Calculated properties

At the transition-state theory on r2SCAN+rVV10 level, the reaction C6H5S* + H2O → PhSH + OH* at a full inhibitor layer of benzenethiol (bound by PhSH → C6H5S* + ½ H2; 1.9 per nm²) on clean (0001) facet of Ru (supercell area 1.57 nm², p_gas = 10 Pa) (remark: this method missed its lab check on layers' densities and losses) shows an Arrhenius activation energy referenced to the adsorbed state at 250 °C of 0.99 eV, a log10 of the pre-exponential factor for the reaction from the adsorbed state in s⁻¹ at 250 °C of 10.8, a log10 of the rate constant from the adsorbed state in s⁻¹ at 250 °C of 1.2, a log10 of the reverse rate constant in s⁻¹ at 250 °C of 12.5, an Arrhenius activation energy for desorption of the gaseous product at 250 °C of 3.19 eV and a log10 of the pre-exponential factor for product desorption in s⁻¹ at 250 °C of 19.5.